Computed values

* amorphous phase of In₂O₃, reaction In-O + H2 → In-H + H-O of one molecule with one In-O bond, at one 2.24 Å bond picked as typical, with the attacked In bonded to 6 O, and the leaving O to 4 In at angles of 97°, 99° and 111° to the bond, with the molecule beside it, before it reacts: r2SCAN+rVV10 (remark: a learned potential made the glass) In···O separation of the attacked centre and the leaving atom 2.27 Å, distance from the molecule-derived attacking H to the attacked In site 2.26 Å, H(attacking)–H(transferred) distance 0.75 Å, leaving O–transferred H separation 2.53 Å